DFT results

Cs2AuCuO4 (Amm2); SevenNet-0 (machine-learned potential); energy of formation -0.91 eV/atom
half-Heusler LiMgP (F-43m), +1% uniaxial strain along [110]; DFT-LDA; volume 17.3 Å³/atom
In2CN (R-3m); PET-OMat-S (machine-learned potential); elastic constant C44 68.78 GPa; Poisson's ratio (Hill average) 0.271; longitudinal speed of sound in a polycrystal 5.474 km/s; transverse speed of sound in a polycrystal 3.069 km/s; elastic Debye temperature 426.3 K
GeSiO4 (C2221); PET-OMAD-S (machine-learned potential); volume 14.6 Å³/atom